Computed values

At the r2SCANh level, TiZnN2 (P3m1, #156) shows a calculated energy gap of 2.04 eV.